Calculated properties

Within GGA-PBEsol, CN/F/P-terminated 3C-SiC(111) (C face, θ = 1/3 each, ε = −1.5%) (remark: counted from the hydrogen-terminated face) is found to have a Δ(surface stress) of -4.21 N/m. Within VASP (PBE), F/Si(111) at +1% strain (remark: counted from the hydrogen-terminated face) is found to have a Δ(surface stress) of -0.391 N/m. Within GGA-PBEsol, (111)-oriented germanium with 66.7% Sb and 33.3% As surface coverage at +0.7% strain (remark: counted from the hydrogen-terminated face) is found to have a Δ(surface stress) of 0.368 N/m. CN on the C face of 3C-SiC(111) at +2.5% strain was studied in our DFT code (LDA) (remark: counted from the hydrogen-terminated face), where its Δ(surface stress) equals -1.56 N/m.